Relaxed structures from a DFT study of O on Sb's site at the Sb core of the 30° Shockley partial in AlSb (F-43m)

They can include metastable forms and reference structures, such as a clean host or a free molecule. Learned potentials proposed many of the starting structures, and made any amorphous part.

The defect in the dipole's cell (Al288OSb287, charge -3), relaxed in r2SCAN:
576
Lattice="23.3494 -21.4254 1.0394 22.1577 21.4254 -0.9375 0 0 17.4789" pbc="T T T"
Sb 13.615 10.22 -0.399
Al 16.152 11.111 -0.261
Al 31.31 11.19 -0.333
Sb 18.72 6.662 -0.216
Sb 26.319 6.681 -0.178
Al 21.249 7.553 -0.179
Al 28.832 7.582 -0.238
Sb 21.234 10.229 -0.187
Sb 28.808 10.255 -0.237
Al 23.761 11.127 -0.18
Sb 16.184 13.798 -0.23
Al 26.297 14.705 -0.17
Al 26.385 4.006 -0.122
Sb 23.773 13.799 -0.134
Al 18.724 14.688 -0.148
Sb 26.328 17.368 -0.073
Sb 18.787 17.366 -0.05
Al 21.328 18.276 -0.016
Sb 11.655 -4.059 0.343
Al 14.14 -3.164 0.251
Al 29.27 -3.124 0.251
Sb 31.917 -7.579 0.427
Al 11.672 -6.707 0.411
Sb 34.465 -3.916 0.419
Al 34.448 -6.625 0.528
Sb 9.161 -7.581 0.653
Al 6.677 -3.111 0.801
Al 37.027 -3.069 0.918
Al 4.196 0.473 1.133
Sb 44.867 -0.467 1.196
Al 42.379 0.443 1.249
Sb 6.603 -0.487 1.334
Sb 37.191 -0.406 1.376
Sb 4.617 3.124 1.379
Al 7.231 3.892 1.526
Al 37.577 4.088 1.619
Sb 7.26 6.603 1.552
Sb 37.619 6.751 1.651
Al 9.805 7.495 1.712
Sb 10.136 -0.539 1.755
Sb 35.069 3.263 1.812
Al 32.589 7.643 1.802
Sb 32.574 10.301 1.824
Al 12.346 11.146 1.762
Sb 12.43 3.037 1.851
Sb 14.908 6.656 1.869
Sb 30.097 6.692 1.938
Sb 17.432 10.232 1.938
Sb 20.068 3.107 2.05
Al 14.947 3.969 1.952
Al 30.157 4.015 2.004
Sb 22.527 6.669 2.014
Al 17.439 7.55 1.958
Al 25.048 7.563 2.007
Sb 25.022 10.235 2.001
Al 19.965 11.121 1.996
Al 27.541 11.137 1.958
Sb 19.983 13.799 2.04
Sb 27.54 13.803 2
Sb 32.74 -0.453 2.121
Al 12.623 0.358 2.11
Sb 27.653 3.111 2.067
Al 22.588 3.994 2.071
Al 22.514 14.696 2.061
Al 25.088 18.283 2.137
Sb 17.717 -0.461 2.175
Sb 25.299 -0.463 2.209
Al 20.217 0.435 2.184
Al 27.807 0.436 2.177
Sb 22.56 17.37 2.16
Al 17.88 -3.129 2.348
Sb 20.396 -18.301 2.408
Al 22.923 -17.398 2.386
Sb 20.476 -7.578 2.442
Al 22.995 -6.693 2.438
Sb 15.398 -4.046 2.429
Sb 22.932 -4.019 2.354
Al 25.452 -3.136 2.37
Sb 22.997 -14.72 2.455
Al 17.977 -13.803 2.504
Al 25.533 -13.838 2.479
Sb 25.555 -11.158 2.492
Sb 17.981 -11.134 2.516
Al 20.5 -10.251 2.477
Sb 28.082 -7.604 2.506
Al 15.434 -6.707 2.497
Sb 30.568 -4.02 2.479
Al 10.357 -3.127 2.49
Al 33.092 -3.08 2.534
Al 12.939 -10.253 2.618
Al 28.095 -10.289 2.555
Sb 12.925 -7.595 2.591
Al 30.612 -6.702 2.586
Al 35.053 0.723 2.624
Sb 33.172 -11.219 2.697
Sb 35.718 -7.574 2.744
Al 7.895 -6.71 2.861
Sb 7.889 -4.06 2.945
Al 38.267 -6.712 2.985
Sb 38.323 -4.029 3.079
Al 40.887 -3.149 3.185
Sb 2.993 -0.463 3.306
Al 0.527 0.452 3.345
Sb 41.14 -0.478 3.422
Al 8.245 0.296 3.482
Al 38.647 0.4 3.517
Sb 8.514 2.997 3.727
Sb 38.797 3.104 3.754
Sb 11.081 6.587 3.932
Al 36.364 7.645 3.85
Al 11.082 3.871 3.989
Al 33.867 4.193 4.006
Sb 33.829 6.833 3.995
Al 13.608 7.535 4.032
Sb 13.616 10.236 3.975
Al 31.314 11.164 4.035
Al 28.833 7.58 4.13
Sb 28.803 10.249 4.131
Al 16.154 11.127 4.112
Sb 16.178 13.813 4.146
Sb 16.262 3.102 4.165
Sb 31.425 3.115 4.176
Al 18.784 3.992 4.222
Al 26.379 3.999 4.245
Sb 18.728 6.67 4.156
Sb 26.32 6.674 4.19
Al 21.255 7.556 4.194
Sb 21.236 10.232 4.183
Al 23.761 11.127 4.191
Sb 23.77 13.8 4.235
Al 18.72 14.694 4.229
Al 26.292 14.705 4.202
Al 16.414 0.425 4.328
Al 31.518 0.416 4.329
Sb 23.869 3.105 4.267
Sb 18.774 17.371 4.335
Sb 26.327 17.373 4.293
Sb 13.918 -0.473 4.352
Sb 21.506 -0.456 4.381
Sb 29.02 -0.463 4.407
Al 24.015 0.431 4.379
Al 21.314 18.276 4.364
Sb 19.149 -4.017 4.543
Al 21.655 -3.127 4.526
Sb 24.159 -18.296 4.569
Al 19.144 -17.402 4.608
Al 26.711 -17.401 4.604
Al 21.739 -13.829 4.646
Sb 24.267 -7.589 4.634
Al 19.207 -6.688 4.624
Sb 26.736 -4.033 4.58
Al 14.083 -3.137 4.573
Al 29.259 -3.128 4.627
Sb 19.217 -14.723 4.673
Sb 26.79 -14.722 4.671
Sb 21.758 -11.151 4.661
Al 24.285 -10.266 4.671
Al 16.722 -10.247 4.71
Sb 16.698 -7.583 4.68
Al 26.797 -6.71 4.673
Sb 11.594 -4.04 4.7
Al 29.351 -13.886 4.763
Sb 29.375 -11.187 4.753
Sb 14.203 -11.121 4.795
Sb 31.923 -7.578 4.794
Al 11.653 -6.696 4.772
Sb 34.485 -3.915 4.785
Al 31.912 -10.282 4.859
Al 34.456 -6.626 4.894
Sb 9.149 -7.604 5.015
Al 6.679 -3.112 5.181
Al 35.113 0.724 5.241
Al 37.069 -3.102 5.27
Al 4.313 0.451 5.469
Sb 6.767 -0.465 5.576
Sb 44.793 -0.467 5.622
Sb 37.425 -0.472 5.731
Al 42.306 0.443 5.671
Sb 4.629 3.121 5.739
Al 7.229 3.921 5.885
Sb 7.262 6.626 5.924
Al 37.602 4.093 5.956
Sb 37.626 6.757 6.013
Sb 35.112 3.244 6.136
Al 9.807 7.513 6.087
Al 12.348 11.158 6.137
Sb 10.228 -0.563 6.206
Sb 12.436 3.036 6.225
Sb 14.912 6.665 6.241
Al 32.581 7.651 6.208
Sb 32.57 10.307 6.214
Al 14.947 3.978 6.322
Al 30.145 4.018 6.342
Sb 30.09 6.694 6.31
Al 17.443 7.556 6.328
Sb 17.435 10.237 6.306
Al 27.542 11.136 6.328
Sb 20.077 3.11 6.426
Sb 27.642 3.11 6.438
Al 22.595 3.994 6.445
Sb 22.532 6.67 6.385
Al 25.051 7.563 6.376
Sb 25.024 10.235 6.371
Al 19.968 11.123 6.367
Sb 19.989 13.799 6.409
Sb 27.54 13.803 6.37
Al 22.519 14.697 6.432
Sb 17.715 -0.453 6.537
Sb 32.956 -0.393 6.473
Al 20.219 0.435 6.547
Sb 22.571 17.371 6.528
Al 25.099 18.285 6.506
Sb 25.264 -0.467 6.593
Al 12.649 0.359 6.557
Al 27.762 0.435 6.574
Sb 22.93 -4.022 6.727
Al 17.856 -3.123 6.706
Al 25.447 -3.139 6.744
Sb 20.378 -18.3 6.784
Al 22.908 -17.397 6.761
Sb 22.993 -14.718 6.829
Al 20.502 -10.251 6.849
Sb 20.475 -7.579 6.814
Al 22.994 -6.696 6.811
Sb 15.359 -4.022 6.763
Sb 30.593 -3.999 6.843
Al 17.984 -13.804 6.872
Al 25.528 -13.829 6.853
Sb 17.984 -11.137 6.887
Sb 25.557 -11.15 6.863
Al 28.098 -10.279 6.921
Sb 28.092 -7.592 6.873
Al 15.418 -6.688 6.856
Al 10.381 -3.1 6.917
Al 33.123 -3.046 6.891
Al 12.933 -10.244 6.99
Sb 12.91 -7.585 6.955
Al 30.626 -6.687 6.953
Sb 33.174 -11.205 7.07
Sb 35.717 -7.564 7.12
Al 7.894 -6.707 7.225
Sb 7.906 -4.058 7.316
Al 38.265 -6.703 7.37
Sb 38.311 -4.019 7.48
Al 40.874 -3.137 7.574
Sb 3.064 -0.46 7.642
Al 0.592 0.451 7.694
Al 8.321 0.302 7.825
Sb 41.055 -0.459 7.862
Al 38.551 0.476 7.982
Sb 8.518 3.01 8.08
Sb 38.781 3.155 8.139
Al 36.362 7.633 8.217
Sb 11.085 6.594 8.302
Sb 13.62 10.239 8.346
Al 11.085 3.879 8.356
Al 33.864 4.071 8.351
Sb 33.852 6.743 8.356
Al 13.611 7.539 8.403
Al 31.305 11.185 8.409
Sb 16.265 3.105 8.536
Sb 31.388 3.139 8.535
Sb 18.731 6.675 8.527
Al 28.828 7.577 8.504
Sb 28.802 10.249 8.503
Al 16.16 11.125 8.483
Sb 16.192 13.809 8.515
Al 31.599 0.474 8.615
Sb 23.868 3.105 8.644
Al 18.783 3.997 8.594
Al 26.381 4.002 8.62
Sb 26.315 6.676 8.564
Al 21.257 7.56 8.565
Sb 21.239 10.236 8.555
Al 23.764 11.13 8.563
Sb 23.775 13.804 8.608
Al 18.734 14.696 8.599
Al 26.298 14.708 8.574
Sb 29.092 -0.454 8.74
Al 16.453 0.43 8.717
Sb 18.804 17.373 8.698
Sb 26.335 17.377 8.666
Al 21.349 18.28 8.739
Sb 13.975 -0.472 8.759
Sb 21.482 -0.456 8.761
Al 23.99 0.43 8.761
Sb 24.169 -18.295 8.931
Sb 19.135 -4.017 8.899
Sb 26.745 -4.028 8.949
Al 14.096 -3.137 8.949
Al 21.643 -3.128 8.892
Al 19.148 -17.397 8.991
Al 26.717 -17.402 8.959
Sb 19.218 -14.718 9.05
Sb 26.793 -14.722 9.037
Al 21.742 -13.829 9.023
Sb 21.762 -11.15 9.033
Al 24.289 -10.265 9.045
Sb 16.686 -7.585 9.037
Sb 24.272 -7.587 9.005
Al 19.197 -6.688 8.991
Al 26.803 -6.709 9.043
Al 29.271 -3.124 8.99
Al 29.347 -13.865 9.126
Sb 29.372 -11.173 9.122
Al 16.713 -10.251 9.074
Sb 11.616 -4.055 9.095
Sb 14.192 -11.124 9.168
Al 31.912 -10.279 9.233
Sb 31.919 -7.577 9.168
Al 11.66 -6.7 9.155
Sb 34.467 -3.916 9.16
Al 34.449 -6.624 9.27
Sb 9.148 -7.589 9.386
Al 6.694 -3.128 9.553
Al 37.028 -3.069 9.66
Al 4.325 0.451 9.843
Sb 6.784 -0.465 9.897
Sb 44.905 -0.467 9.995
Al 42.407 0.44 10.021
Sb 37.187 -0.406 10.12
Sb 4.629 3.123 10.099
Al 7.217 3.951 10.219
Sb 7.257 6.646 10.285
Al 37.576 4.09 10.359
Sb 37.618 6.754 10.389
Al 9.81 7.505 10.461
Al 32.587 7.65 10.545
Al 12.349 11.151 10.51
Sb 12.433 3.035 10.596
Sb 35.069 3.265 10.551
Sb 14.912 6.662 10.612
Sb 32.57 10.31 10.571
Sb 10.259 -0.556 10.663
Al 14.943 3.973 10.691
Al 30.156 4.016 10.744
Sb 30.097 6.695 10.681
Al 17.441 7.556 10.699
Al 25.048 7.565 10.75
Sb 17.438 10.239 10.68
Sb 25.025 10.238 10.744
Al 19.972 11.129 10.74
Al 27.543 11.142 10.699
Sb 27.546 13.809 10.742
Sb 20.066 3.107 10.801
Sb 27.652 3.111 10.808
Al 22.586 3.994 10.817
Sb 22.528 6.67 10.758
Sb 19.999 13.809 10.785
Al 22.534 14.708 10.809
Sb 17.704 -0.458 10.942
Sb 25.294 -0.463 10.945
Sb 32.737 -0.454 10.858
Al 12.675 0.362 10.939
Al 20.207 0.434 10.937
Al 27.804 0.436 10.915
Sb 22.603 17.384 10.911
Al 25.144 18.298 10.895
Al 22.932 -17.403 11.134
Sb 15.384 -4.044 11.12
Sb 22.928 -4.018 11.091
Al 17.869 -3.127 11.077
Al 25.449 -3.136 11.109
Sb 20.404 -18.302 11.153
Sb 23.003 -14.725 11.201
Al 17.976 -13.802 11.244
Al 25.538 -13.842 11.228
Sb 25.558 -11.161 11.236
Al 20.499 -10.249 11.216
Sb 20.473 -7.577 11.178
Sb 28.082 -7.606 11.248
Al 15.423 -6.702 11.225
Al 22.993 -6.693 11.177
Sb 30.567 -4.02 11.218
Sb 17.98 -11.133 11.254
Al 28.097 -10.291 11.299
Sb 12.905 -7.569 11.349
Al 30.612 -6.702 11.326
Al 10.394 -3.099 11.293
Al 33.091 -3.08 11.273
Sb 33.176 -11.211 11.443
Al 12.93 -10.232 11.367
Al 35.048 0.725 11.361
Sb 35.721 -7.57 11.488
Al 7.901 -6.704 11.6
Al 38.269 -6.71 11.729
Sb 7.923 -4.057 11.691
Sb 38.327 -4.028 11.821
Al 40.892 -3.15 11.928
Sb 3.199 -0.453 12.093
Al 0.676 0.437 12.112
Al 8.262 0.359 12.097
Sb 41.136 -0.479 12.17
Al 38.644 0.401 12.259
Sb 8.489 3.042 12.414
Sb 38.8 3.104 12.493
Al 36.363 7.646 12.587
Al 11.069 3.832 12.739
Al 33.866 4.194 12.745
Sb 11.079 6.56 12.677
Sb 33.829 6.834 12.734
Sb 13.615 10.22 12.719
Al 13.599 7.513 12.778
Al 31.316 11.183 12.784
Sb 16.24 3.084 12.911
Sb 31.425 3.114 12.915
Sb 18.722 6.664 12.899
Sb 26.324 6.68 12.931
Al 21.251 7.558 12.938
Al 28.836 7.59 12.872
Sb 21.242 10.236 12.926
Sb 28.809 10.262 12.873
Al 16.15 11.118 12.855
Al 23.77 11.138 12.935
Sb 16.18 13.807 12.888
Sb 23.873 3.107 13.009
Al 18.766 3.985 12.97
Al 26.382 4.004 12.987
Sb 23.797 13.814 12.982
Al 18.722 14.691 12.97
Al 26.326 14.726 12.953
Sb 21.512 -0.456 13.123
Sb 29.018 -0.463 13.143
Al 16.407 0.414 13.12
Al 24.019 0.433 13.119
Al 31.516 0.416 13.066
Sb 18.783 17.37 13.074
Sb 26.395 17.399 13.054
Al 21.326 18.275 13.101
Sb 13.922 -0.511 13.159
Sb 24.191 -18.302 13.311
Al 19.148 -17.402 13.35
Al 26.742 -17.421 13.342
Sb 19.142 -4.017 13.274
Sb 26.734 -4.034 13.319
Al 14.115 -3.165 13.291
Al 21.65 -3.127 13.263
Sb 19.218 -14.722 13.413
Sb 26.803 -14.737 13.417
Al 21.741 -13.83 13.386
Sb 21.758 -11.151 13.4
Al 24.285 -10.266 13.411
Al 16.72 -10.242 13.446
Sb 16.694 -7.578 13.41
Sb 24.266 -7.589 13.373
Al 19.205 -6.687 13.359
Al 26.796 -6.712 13.414
Al 29.257 -3.128 13.366
Al 29.359 -13.889 13.514
Sb 29.377 -11.19 13.501
Sb 14.203 -11.12 13.531
Sb 31.921 -7.577 13.536
Sb 11.616 -4.01 13.484
Sb 34.482 -3.915 13.524
Al 31.911 -10.279 13.602
Al 11.647 -6.668 13.552
Al 34.454 -6.625 13.635
Sb 9.15 -7.58 13.768
Al 6.776 -3.107 13.95
Al 37.065 -3.103 14.007
Al 35.104 0.725 13.977
Sb 44.83 -0.467 14.337
Al 4.599 0.41 14.297
Sb 7.166 -0.481 14.42
Al 42.332 0.445 14.398
Sb 37.412 -0.473 14.466
Sb 4.668 3.102 14.487
Al 7.25 3.899 14.624
Al 37.602 4.092 14.692
Sb 7.277 6.607 14.677
Sb 37.627 6.754 14.747
Al 9.814 7.509 14.823
Sb 35.111 3.243 14.874
Al 32.583 7.652 14.948
Al 12.347 11.153 14.875
Sb 12.295 2.764 14.97
Sb 14.858 6.556 14.98
Sb 30.092 6.696 15.049
Sb 17.414 10.193 15.045
Sb 32.573 10.308 14.954
Al 14.829 3.829 15.058
Al 30.147 4.019 15.081
Sb 22.541 6.68 15.124
Al 17.396 7.498 15.066
Al 25.063 7.583 15.115
Sb 25.049 10.262 15.112
Al 19.95 11.1 15.105
Al 27.572 11.184 15.07
Sb 19.984 13.783 15.147
Sb 27.608 13.867 15.118
Sb 32.951 -0.393 15.212
Sb 20.08 3.111 15.165
Sb 27.645 3.111 15.176
Al 22.599 4.002 15.184
Al 22.516 14.689 15.169
Al 25.107 18.278 15.246
Sb 17.741 -0.462 15.293
Sb 25.27 -0.467 15.331
Al 12.382 -0.053 15.322
Al 20.238 0.438 15.294
Al 27.767 0.435 15.313
Sb 22.575 17.366 15.265
Sb 20.391 -18.299 15.522
Al 22.924 -17.403 15.498
Sb 20.474 -7.578 15.55
Al 22.993 -6.695 15.548
Sb 15.371 -4.03 15.509
Sb 22.928 -4.022 15.463
Al 17.866 -3.133 15.45
Al 25.446 -3.139 15.482
O 11.026 -1.11 15.514
Sb 22.997 -14.723 15.566
Al 17.983 -13.801 15.608
Al 25.533 -13.835 15.59
Sb 25.558 -11.154 15.602
Sb 17.983 -11.133 15.623
Al 20.5 -10.25 15.585
Sb 28.091 -7.596 15.615
Al 15.431 -6.692 15.599
Sb 30.591 -3.999 15.582
Al 33.121 -3.046 15.63
Al 12.939 -10.252 15.731
Al 28.099 -10.283 15.666
Sb 12.925 -7.596 15.7
Al 30.623 -6.687 15.693
Al 10.633 -2.791 15.674
Sb 33.174 -11.209 15.81
Sb 35.715 -7.569 15.858
Al 7.973 -6.588 15.984
Al 38.261 -6.706 16.106
Sb 8.095 -3.896 16.087
Sb 38.306 -4.021 16.215
Al 40.868 -3.138 16.304
Sb 3.109 -0.465 16.347
Al 0.624 0.451 16.401
Sb 41.046 -0.459 16.572
Al 38.544 0.478 16.708
Sb 8.538 2.957 16.845
Sb 38.78 3.156 16.875
Al 8.34 0.24 16.972
Sb 11.081 6.569 17.032
Al 36.367 7.622 16.954
Al 11.093 3.852 17.081
Al 33.864 4.067 17.09
Sb 33.854 6.738 17.093
Al 13.604 7.516 17.134
Sb 16.242 3.086 17.266
Sb 31.389 3.138 17.274
Al 18.768 3.986 17.324
Al 16.438 0.42 17.444
Al 31.6 0.473 17.357
Sb 23.875 3.107 17.379
Sb 13.964 -0.516 17.471
Sb 21.502 -0.458 17.5
Sb 29.093 -0.454 17.481
Al 24.005 0.432 17.5
Sb 19.142 -4.021 17.646
Al 21.649 -3.13 17.633
Sb 24.182 -18.296 17.672
Al 19.147 -17.395 17.724
Al 26.734 -17.411 17.701
Sb 24.271 -7.585 17.742
Al 19.204 -6.692 17.732
Sb 26.744 -4.027 17.687
Sb 19.216 -14.716 17.785
Sb 26.797 -14.73 17.773
Al 21.74 -13.827 17.755
Sb 21.76 -11.149 17.77
Al 16.717 -10.252 17.815
Al 24.287 -10.263 17.78
Sb 16.694 -7.586 17.782
Al 26.802 -6.707 17.781
Al 29.354 -13.885 17.875
Sb 29.374 -11.188 17.865
Sb 14.201 -11.139 17.901
Al 31.909 -10.281 17.97
